PtZrSSe₃ (Cm) was studied in rVV10, where its formation energy from the elements equals -0.81 eV atom⁻¹.
Cd5S2Se2Te (Cm) was studied in PET-OMAD-S (machine-learned potential), where its formation energy from the elements equals -0.54 eV atom⁻¹.
Li₄Ge₂S₅O (Cm) was studied in PBEsol, where its formation energy from the elements equals -1.00 eV atom⁻¹.
Within PBEsol, PbAgCs₂Br₃Cl₃ (Fmm2) is found to have a formation energy from the elements of -1.30 eV atom⁻¹.